First-principles data

crystal  symmetry  system  method  remark  effective mass of electrons [m0]  experiment
tetragonal barium titanate  No. 99  biaxially strained by +2.4% in the (110) plane, cell otherwise fixed  PBE  doubtful  0.71  BaTiO3 (P4mm): electron mass 6.5 m_e (n-type)
LaYIn$_{2}$O$_{6}$  No. 156  at 3 gigapascals  mBJ  -  0.48  -